Calculated properties

Compound; Symmetry; Case; Functional; Remark; Result
CdSiSeTe2; -; two-dimensional structure; PBEsol; doubtful; work function 4.5 eV
2H-copper indium oxide; -; -; PBE; -; formation energy -1.1 eV/atom
Na2BiSbS3Te; Cm; 2 + 2 superlattice; PET-OMat-S (machine-learned potential); -; volume 26 Å³/atom
Co6AgIr; P-6m2; 1 + 1 superlattice; PBE; -; net magnetic moment 1.3 μB/atom
Re6GaIr; P4/nmm; 2 + 2 superlattice; r2SCAN; -; volume 15 Å³/atom
In2SbAs; P3m1; 3 + 3 superlattice; PBE; -; volume 33 Å³/atom
SnTiSe4; I-4; -; r2SCAN+rVV10; doubtful: it includes the strain energy of another functional's geometry; formation energy -0.7 eV/atom
Ga4PAsSb2; Cm; -; r2SCAN; -; density of states within about 0.4 eV of the Fermi level 0.034 states/eV per atom
AlAg; P4/mmm; 3 + 3 superlattice; PBEsol+SOC; -; calculated band gap 0.0 eV
MnNi3Al2Zn2; P4mm; 2 + 2 superlattice; MACE-MPA-0 (machine-learned potential); -; volume 12 Å³/atom
IrPd; P4/mmm; 1 + 1 superlattice; r2SCAN; -; "density of states within about 0.4 eV of the Fermi level 1.241 states/eV per atom; Drude plasma energy (mean over directions) 7.787 eV; Drude plasma energy (in the basal plane) 7.852 eV; Drude plasma energy (along c) 7.657 eV; resistivity times mean free path, ρλ (mean over directions) 4.938 10⁻¹⁶ Ω m²; resistivity times mean free path, ρλ (in the basal plane) 5.060 10⁻¹⁶ Ω m²"
PtClBr; -; two-dimensional structure, two layers, parallel, Br over Cl; LDA; -; density of states within about 0.2 eV of the Fermi level 1.931 states/eV per atom
Cu3RhN; Pm-3m; -; PBE; -; largest spin moment on one atom 0.332 μB
In2MnAlO6; P-3m1; 2 + 2 superlattice; MACE-MPA-0 (machine-learned potential); -; bulk modulus 169 GPa
SnPbSTe; Pm; 1 + 1 superlattice; MACE-MPA-0 (machine-learned potential); -; volume 32 Å³/atom
Zn4SeSTe2; P3m1; 1 + 1 superlattice; WC; doubtful: the gap is so narrow that the bands may be inverted; hole mass (harmonic mean over directions) 0.177 m_e